Simulation summary

formula  symmetry  functional  crystallographic density Dx [g/cc]  nearest-neighbor distance averaged over all atoms [Å]  lattice parameter along the a axis [Å]  unit-cell edge length b [Å]  c [Å]  cell angle beta (conventional cell) [°]
SrZn2PbTe4  P2/m  GGA-PBEsol  6.826  2.916  7.309  4.324  7.580  108.1